Calculated properties

According to B2GP-PLYP-D3(BJ)//ωB97X-D3(BJ), the gas-phase dissociative electron attachment e⁻ + ZnEtPh → ZnEt⁻ + Ph (remark: not checked against measurements) has a minimum energy thermochemically required for the reaction at 0 K of 2.79 eV.
According to PBEsol on HSE06 geometries, the model's 5 O atoms bonded to two Al and two Hf in the amorphous Al2O3 in a stack of orthorhombic HfO2(100) on amorphous Al2O3 (remark: atoms' shifts narrowly missed their lab check; one small model of the interface; the band offset between the layers probably has the wrong sign) has a mean initial-state O 1s binding-energy shift (relative to the mean line inside the orthorhombic HfO2) of -0.06 eV, a lowest initial-state O 1s binding-energy shift (relative to the mean line inside the orthorhombic HfO2) of -0.27 eV and a highest initial-state O 1s binding-energy shift (relative to the mean line inside the orthorhombic HfO2) of 0.36 eV.